Calculations on Rb2HfAs2S6 (space group P-3) with r2SCAN with spin–orbit coupling yield a SOC-induced valence-band spin splitting of 0.00 meV, a valence-band spin-splitting coefficient α of 0.00 eV Å, a conduction band spin-splitting energy of 0.00 meV and a conduction-band spin-splitting coefficient α of 0.00 eV Å.
Calculations on Rb2Li2ThS4 (space group C2/m, #12) with r2SCAN with spin–orbit coupling yield a SOC-induced valence-band spin splitting of 0.00 meV, a valence-band spin-splitting coefficient α of 0.00 eV Å, a conduction band spin-splitting energy of 0.00 meV and a conduction-band spin-splitting coefficient α of 0.00 eV Å.
With r2SCAN with spin–orbit coupling, we obtain for SrAg2O4 (space group I41/a, #88) a SOC-induced valence-band spin splitting of 0.00 meV, a valence-band spin-splitting coefficient α of 0.00 eV Å, a conduction band spin-splitting energy of 0.00 meV and a conduction-band spin-splitting coefficient α of 0.00 eV Å.
Calculations on RbSeO2Cl (space group P21/m, #11) with r2SCAN with spin–orbit coupling yield a SOC-induced valence-band spin splitting of 0.00 meV, a valence-band spin-splitting coefficient α of 0.00 eV Å, a conduction band spin-splitting energy of 0.00 meV and a conduction-band spin-splitting coefficient α of 0.00 eV Å.
Calculations on SrAgAs (space group P63/mmc, #194) with r2SCAN with spin–orbit coupling yield a SOC-induced valence-band spin splitting of 0.00 meV, a valence-band spin-splitting coefficient α of 0.00 eV Å, a conduction band spin-splitting energy of 0.00 meV and a conduction-band spin-splitting coefficient α of 0.00 eV Å.
With r2SCAN with spin–orbit coupling, we obtain for C20H12Br2N2 (space group P-1) a SOC-induced valence-band spin splitting of 0.00 meV, a valence-band spin-splitting coefficient α of 0.00 eV Å, a conduction band spin-splitting energy of 0.00 meV and a conduction-band spin-splitting coefficient α of 0.00 eV Å.
Calculations on YAgS2 (space group P2/m, #10) with r2SCAN with spin–orbit coupling yield a SOC-induced valence-band spin splitting of 0.00 meV, a valence-band spin-splitting coefficient α of 0.00 eV Å, a conduction band spin-splitting energy of 0.00 meV and a conduction-band spin-splitting coefficient α of 0.00 eV Å.
With r2SCAN with spin–orbit coupling, we obtain for CsLi2Cl2F (space group Cmcm, #63) a SOC-induced valence-band spin splitting of 0.00 meV, a valence-band spin-splitting coefficient α of 0.00 eV Å, a conduction band spin-splitting energy of 0.00 meV and a conduction-band spin-splitting coefficient α of 0.00 eV Å.
Calculations on Na2LiTlF6 (space group P21/c, #14) with r2SCAN with spin–orbit coupling yield a SOC-induced valence-band spin splitting of 0.00 meV, a valence-band spin-splitting coefficient α of 0.00 eV Å, a conduction band spin-splitting energy of 0.00 meV and a conduction-band spin-splitting coefficient α of 0.00 eV Å.
With r2SCAN with spin–orbit coupling, we obtain for CaCd5O6 (space group C2/m) a SOC-induced valence-band spin splitting of 0.00 meV, a valence-band spin-splitting coefficient α of 0.00 eV Å, a conduction band spin-splitting energy of 0.00 meV and a conduction-band spin-splitting coefficient α of 0.00 eV Å.
With r2SCAN with spin–orbit coupling, we obtain for K2Y2SnS6 (space group C2/m) a SOC-induced valence-band spin splitting of 0.00 meV, a valence-band spin-splitting coefficient α of 0.00 eV Å, a conduction band spin-splitting energy of 0.00 meV and a conduction-band spin-splitting coefficient α of 0.00 eV Å.
Calculations on K7O2IBr2 (space group I4/mmm) with r2SCAN with spin–orbit coupling yield a SOC-induced valence-band spin splitting of 0.00 meV, a valence-band spin-splitting coefficient α of 0.00 eV Å, a conduction band spin-splitting energy of 0.00 meV and a conduction-band spin-splitting coefficient α of 0.00 eV Å.
With r2SCAN with spin–orbit coupling, we obtain for W2TeSe3 (space group P-6m2, #187) a SOC-induced valence-band spin splitting of 390 meV and a conduction band spin-splitting energy of 7 meV.
Calculations on YBiO4 (space group I41/a, #88) with r2SCAN with spin–orbit coupling yield a SOC-induced valence-band spin splitting of 0.00 meV, a valence-band spin-splitting coefficient α of 0.00 eV Å, a conduction band spin-splitting energy of 0.00 meV and a conduction-band spin-splitting coefficient α of 0.00 eV Å.
Calculations on Sr2AlH7 (space group C2/c) with r2SCAN with spin–orbit coupling yield a SOC-induced valence-band spin splitting of 0.00 meV, a valence-band spin-splitting coefficient α of 0.00 eV Å, a conduction band spin-splitting energy of 0.00 meV and a conduction-band spin-splitting coefficient α of 0.00 eV Å.
With r2SCAN with spin–orbit coupling, we obtain for C2H4BrN3 (space group P21/c) a SOC-induced valence-band spin splitting of 0.00 meV, a valence-band spin-splitting coefficient α of 0.00 eV Å, a conduction band spin-splitting energy of 0.00 meV and a conduction-band spin-splitting coefficient α of 0.00 eV Å.